CCSD(T)//ωB97X-D3(BJ) predicts that gaseous Ge(GeH3)Cl3 (name: trichloro(germyl)germane) (remark: not checked against measurements) has an adiabatic ionization energy of 9.90 eV, an electron affinity at the fixed neutral geometry of 0.21 eV, an adiabatic electron affinity EA_ad of 1.33 eV and a negative-ion vertical detachment energy of 3.22 eV.
r2SCAN predicts that a Zn atom (bonded to 3 O; to 4 O without the defect; 3.37 Å from the defect) at an O vacancy holding one H (charge -1; as H on metal; the missing O was bonded to 1 In, 1 Ga and 1 Zn; nearest metals Ga at 1.7 Å, In at 2.2 Å, Zn at 2.4 Å, Zn at 3.1 Å and Zn at 3.2 Å) in In-Ga-Zn oxide (amorphous, 1:1:2 metal atomic ratio) (remark: not checked against measurements; a learned potential made the glass; it may ionize in a larger cell; metals trap two of the electrons, and in HSE06 such forms are almost never as stable as charge +1; without the cell's charged background, about 0.2 eV higher per unit of positive charge; with the core hole its sign may differ) has a Zn 1s binding energy shift in the initial-state approximation, relative to the Zn mean in the pristine film of 0.21 eV and a Zn 1s binding energy shift in the initial-state approximation, relative to the same atom without the defect of 0.08 eV.
harmonic transition-state theory on optB88-vdW//rev-vdW-DF2 gives the reaction AlH3* → AlH2* + H* on Al-terminated D023-ZrAl3(110) (remark: the same calculation in rev-vdW-DF2 missed its lab check on barriers) a log10(k_f/s⁻¹) at 200 °C of 9.9, a log10(k_f/s⁻¹) at 300 °C of 10.5, a log10(k_f/s⁻¹) at 400 °C of 11.0, a log10 of the reverse rate coefficient in s⁻¹ per surface site at 300 °C, for unit coverages of the reacting species of 11.8 and a reactive sticking coefficient at 300 °C (log10) of 0.0.
r2SCAN gives Br bound to the Hf vacancy in HfN (hafnium nitride) [Fm-3m] (Br adjacent to 6 N and 4 Hf) an energy quantum of the softest of the three localised bromine vibrations with the host held fixed of 24 meV, a second-lowest of the three local vibrational mode energies of Br (host atoms fixed) of 24 meV and an energy of the highest of the three local vibrational modes of Br in a frozen host lattice of 29 meV.
r2SCAN on r2SCAN+rVV10 geometries gives an antipolar o-Hf0.5Zr0.5O2 (001) film (Pbca, freestanding, 6 cation layers thick) (orientation given for a 10.0 Å × 5.2 Å × 5.1 Å cell, alternating hafnium and zirconium planes, biaxial strain ε = -1.5%, bare surfaces) (remark: not checked against measurements; it may have no barrier to the lower form; only metastable) a surface formation energy (mean of both faces, relative to the equally strained crystal) of 1.9 J/m^2, a formation energy from unstrained monoclinic (P21/c) bulk of 562.0 meV per cation and an absolute electrostatic potential energy difference between the vacuum regions on either side of the slab of 0.00 eV.
PBE0-D3(BJ)/SMD//B3LYP-D4 predicts that the aqueous cleavage of the Si-P bond of SiH2(OH)-PH2 (a cluster model of phosphorus-doped silicon) by water (helped by H3PO4) (3 extra explicit H2O, [etchant] = 1 M, associative pathway) (remark: this method missed its lab check; the change with temperature is unreliable) has a log10 of the per-bond transition state theory rate in s⁻¹ at 80 °C in 1 M etchant of 0.8 and a log10 of the per-bond transition state theory rate in s⁻¹ at 160 °C in 1 M etchant of 1.5.
HSE06 gives V_Ga near the Al2SiO5/GaN(0001) interface (GaN (000-1) N-face against Al2SiO5, interface 2, 4.1 Å into GaN, site bonded to 4 N) (remark: one site in one model; a metastable level; the defect moves or rebonds away from this site; not converged with the cell's size; this method missed its lab check) a thermodynamic charge-state transition energy (+3/+1) from the valence band top of GaN of 1.20 eV, a thermodynamic charge-state transition energy (+2/+1) from the valence band top of GaN of 1.35 eV, a CTL (+2/+1) depth below the GaN CBM of 1.86 eV, a (+2/+1) charge transition level above the VBM of amorphous Al2SiO5 of 2.30 eV and an E_c − E(+2/+1), amorphous Al2SiO5 of 3.41 eV.
optB88-vdW on rev-vdW-DF2 geometries gives an ordered monolayer of the thiol C11H25NS (R-SH → RS* + ½ H2, R = 11-aminoundecyl) on clean tantalum (110) surface (grafting density 4.35 molecules/nm², 1 per simulation cell) (remark: not checked against measurements; noisy by about 0.05 eV) a work function of the bare surface of 4.99 eV.
r2SCAN+rVV10 gives OH-covered m-ZrO2(001) with 7.5 nm⁻² bridge-bonded OH, after one-for-one F-for-OH exchange of 0.9 OH nm⁻² (1.07 nm^2 surface supercell) a pre-modification mean Bader charge of surface Zr that becomes bonded to 1 added F of 2.67 e, a mean net atomic charge (Bader) after modification, surface Zr with 1 added F neighbours of 2.68 e, a d_bb(Zr–O), mean over intact back bonds, before modification, surface Zr bonded to 1 added F of 2.139 Å and a final mean length of surviving Zr–O back bonds at surface Zr coordinated by 1 added F of 2.132 Å.
PBE0-D3(BJ)/SMD//B3LYP-D4 predicts that Si–Ge bond oxidation in Si(GeH3)(OH)2-GeH3 (SiGe model cluster) by aqueous HO2⁻ (1 M etchant, +4 explicit H2O, multi-step oxidation) (remark: this method missed its lab check; ωB97M-V's barriers for Ge and SiGe are far above those from measured etch rates) has a Gibbs free energy barrier at 25 °C (largest rise from the reactants or any preceding minimum) of 45.4 kJ/mol and a log10 of the per-bond transition state theory rate in s⁻¹ at 25 °C in 1 M etchant of 4.8.
rev-vdW-DF2 on r2SCAN+rVV10 geometries predicts that the reaction Ti-O + H2 → Ti-H + H-O of one molecule with one Ti-O bond in SrTiO3 glass (at one 1.8 Å bond picked as typical, with the attacked Ti bonded to 4 O, and the leaving O to 1 Ti and 4 Sr at angles of 83°, 86°, 106° and 120° to the bond) (remark: not checked against measurements; a learned potential made the glass; the search is unsure in glasses with a metal) has an encounter complex energy relative to the infinitely separated molecule and glass of -0.09 eV.
r2SCAN gives a Zn atom (bonded to 4 O; 2.93 Å from the defect) at an O vacancy holding one H (charge -1; as H on metal; the missing O was bonded to 3 In and 1 Zn; nearest metals In at 1.6 Å, In at 2.0 Å, Zn at 2.3 Å, In at 2.7 Å and In at 3.6 Å) in amorphous indium zinc oxide with an atomic In:Zn ratio of 1:3 (remark: such values missed their lab check; a learned potential made the glass; it may ionize in a larger cell; metals trap two of the electrons, and in HSE06 such forms are almost never as stable as charge +1) a nuclear quadrupole coupling constant C_Q of ⁶⁷Zn of -22.7 MHz and an asymmetry parameter of the nuclear quadrupole interaction of 0.85.
r2SCAN+rVV10//rev-vdW-DF2 predicts that SiH2I2 adsorbed on Ni-terminated δ-Ni2Si(100) (axes b < a < c) precovered with 13.4 Si per nm² (1.05 nm² cell) (remark: the same calculation in rev-vdW-DF2 missed its lab check on clean surfaces; an adsorbate has partly split; an adsorbed state may be short-lived; it may split as it lands; it binds differently on the clean surface) has an E_ads − E_ads(clean surface), positive if weaker of 2.22 eV.
PBEsol ΔSCF on r2SCAN+rVV10 geometries predicts that a C atom (bonded to 4 C; one of 2 alike) of intact adsorbed 2,2,6,6-tetramethyl-3,5-heptanedione (enol) on Ru(0001) with one hcp-bound O atom per four top-layer Ru atoms (2×2 periodicity) (at a coverage of 0.57/nm²) (remark: its lab check passed, but had no case like this) has a C 1s BE (vs. E_F, one-point calibration to experiment) of 285.53 eV.
scalar-relativistic Hartree-Fock predicts that a single gas-phase pair of neutral Os and Hg atoms (pair energy minus the sum of the isolated-atom energies, lowest state found) (remark: not checked against measurements; lacks spin-orbit coupling, which matters here) has an interaction energy ΔE_int at 2 Å of 6.697 eV, an interaction energy ΔE_int at 2.2 Å of 3.080 eV, an interaction energy ΔE_int at 2.4 Å of 1.550 eV and an interaction energy ΔE_int at 2.6 Å of 0.945 eV.
r2SCAN + one-dimensional multiphonon theory with HSE06 coupling gives the hydrogen-magnesium pair (H_{i}–Mg_{Al}) in alpha-alumina [R-3c] (total spin moment of 1 μB in the -1 charge state and 0 μB in the -2 charge state, with a metastable structure in the -1 charge state) (remark: one charge is never the lowest (negative U); the pair isn't bound at some charges; from an extrapolated curve; other routes probably dominate; depends on where the coupling is taken; such values missed their lab check badly, and real capture can be far faster) a hole trapping cross-section at 300 K, direct multiphonon mechanism, trap charge -2 before capture of 1.5e-19 cm².
r2SCAN predicts that Y replacing Al near the interface of an amorphous Al2O3 layer on amorphous InGa3Zn2O8 (0.2 Å from interface 1 in a-InGa3Zn2O8, coordinated by 5 O) (remark: one site in one model; shallow levels aren't counted) has a Fermi-level-independent charge state in the band gap of amorphous InGa3Zn2O8 of 0.00 e.
PBEsol on r2SCAN+rVV10 geometries predicts that a shorted capacitor of wurtzite Al0.67Sc0.33N (0001) between a molybdenum (110) bottom electrode and a tungsten (110) top electrode (8 cation planes thick, ordered alloy with zigzag chains of the rarer cation, bcc Mo and bcc W strained to fit the film, abrupt single-domain model) (remark: not checked against measurements; such voltages were far off in lab checks, mostly with the wrong sign) has a built-in potential V_bi (n-type Schottky barrier at the top electrode minus that at the bottom, at D = 0) of -0.02 V.
HSE06 on r2SCAN geometries predicts that an O atom (bonded to 1 In and 2 Zn; 3.66 Å from the defect) at interstitial H (charge +1; as a hydroxyl; nearest metals Zn at 2.6 Å, Ga at 2.8 Å, In at 2.8 Å, In at 2.8 Å and Ga at 2.9 Å) in In-Ga-Zn oxide (amorphous, 2:1:3 metal atomic ratio) (remark: such values missed their lab check; a learned potential made the glass; includes a lasting rearrangement of the glass) has a ¹⁷O QCC (C_Q) of 5.40 MHz.
HSE06 on r2SCAN geometries predicts that an O atom (bonded to 4 In; 3.57 Å from the defect) at an O vacancy holding one H (charge +1; as H on metal; the missing O was bonded to 4 In; nearest metals In at 2.2 Å, In at 2.3 Å, In at 2.3 Å, In at 2.4 Å and In at 3.6 Å) in amorphous indium gallium oxide with an atomic In:Ga ratio of 3:1 (remark: such values missed their lab check; a learned potential made the glass) has a ¹⁷O QCC (C_Q) of 2.44 MHz.
r2SCAN on HSE06 geometries gives a phosphorus antisite on the indium site (PIn) in zinc-blende indium phosphide (charge +1, spin 1/2, about C3v symmetry, nucleus: In with 4 P at 2.55 to 2.57 Å, 2.57 Å from the atom with the most spin, mean of 3 alike) (remark: its structure isn't quite that of the measured centre) a site spin magnetisation (Voronoi-cell integration) of 0.014 electrons.
r2SCAN+rVV10 gives a T-phase (P42/nmc) Hf0.5Zr0.5O2 (101) film with 6 layers of metal ions and vacuum on both sides (indexed on the 3.6 × 3.6 × 5.2 Å cell, Hf and Zr in alternate planes, clean, 1 Ca-for-Hf substitution and 1 O vacancy per surface cell of 45 Å², dopants in the middle layers) (remark: not checked against measurements; the doped film is only metastable; the k-mesh can miss a band edge) a surface ionization potential on the side where the vacuum level lies higher of 7.15 eV, an ionisation potential referenced to the lower of the two faces' vacuum levels of 6.81 eV, a χ (face with higher E_vac) of 2.86 eV, an electron affinity E_ea of the termination with the lower vacuum energy of 2.52 eV and a calculated band gap E_g (counting any surface states) of 4.3 eV.
RPBE//r2SCAN+rVV10 gives the reaction Si(SiH3)4(g) → Si(SiH3)3* + SiH3* (dissociative adsorption; the two halves go to facing atoms of two dimer rows) at whichever two nearby dimer atoms give the lowest path (bare Ge and bare Ge) on 2×1-reconstructed clean Ge(001) (periodic surface cell, 2.56 nm²) (remark: not checked against measurements) a binding energy before reaction (negative if bound) of 0.80 eV, an E_rxn (product vs. separated reactants) of -0.27 eV and a reaction energy for the lowest-energy site found, from separated reactants to product of -0.77 eV.
rev-vdW-DF2 gives the reaction Si3H8* → SiH3SiH2SiH2* + H* on Ru/Si-terminated CsCl-type RuSi(110) with 2.1 trimethylenemethane (tmm) per nm² preadsorbed (0.97 nm² cell, tmm: trimethylenemethane) (remark: this method missed its lab check on clean surfaces' barriers; an adsorbate has partly split; it may split as it lands) a transition-state energy relative to the adsorbed reactant of 1.16 eV.